DFT results

- CsPt(HF2)F4 (C2): HSE06 computed direct band gap 4.55 eV, computed band gap in the presence of spin-orbit coupling 4.34 eV, computed smallest direct gap including spin–orbit coupling (SOC) 4.39 eV
- La₂SiO₄(CO₃) (No. 2): GW (G0W0@r²SCAN) quasiparticle weight at the valence band maximum 0.79, spectral weight of the quasiparticle peak at the CBM 0.84
- C13H19N3S2 (P-1): r²SCAN+rVV10 electron eff. mass (2° off the (100) normal) 3.4 m0, c-axis electron effective mass 7.0 m0, electron effective mass m_e* (3° off the b-axis) 14 m0
- Ca₂Au (No. 62): r2SCAN Ca 3d partial density of states at the Fermi level per eV per Ca atom 0.60, Au 5d partial density of states at the Fermi level per eV per Au atom 0.038